Simulation summary

crystal	space group	case	method	ionization energy [eV]
CuNbTe2(010) surface	No. 11	film 7.5 angstroms in thickness	HSE06	4.99
InLuI6	No. 5	2D slab, 1L nanosheet	LDA	6.63
NbS2H	No. 160	2D slab, 1L nanosheet	r2SCAN	6.93
MgLiCsS2(100) surface	No. 119	film 8.3 angstroms in thickness	r2SCAN	5.28
YFBr2	-	2D slab	HSE12s	8.43
Y2CN2O2(11-20) surface	No. 164	film 5.5 angstroms in thickness	optB86b-vdW	4.59
ordered CdS0.5Se0.5(110) surface	No. 122	film 6.3 angstroms in thickness	r2SCAN	5.99
Cs2AsF5(100) surface	No. 107	film 16.5 angstroms in thickness	PBEsol	6.21
Sc2InGa2N5	C2/m	(001) surface, 9.9 Å film	r2SCAN	5.48
HfCu2Se2Te(110) surface	No. 12	film 7.7 angstroms in thickness	r2SCAN	5.44
SnPo(110) surface	No. 216	film 12.7 angstroms in thickness	PBEsol	4.61
CdPb5S6(10-10) surface	No. 164	film 3.6 angstroms in thickness	LDA	4.84